Computed values

tetragonal YTiNi in P4/nmm, #129 by r2SCAN -> density ρ 5.59 g/cm³, cohesive energy (E_coh) 4.79 eV/atom, total DOS at the Fermi energy 0.992 per eV per atom